Crystal, Symmetry, Method, Lowest Γ-point phonon frequency excluding acoustic modes (imaginary reported as negative) [cm⁻¹]
V3Si2C2N3, R3m, SevenNet-l3i5 (machine-learned potential), -328.5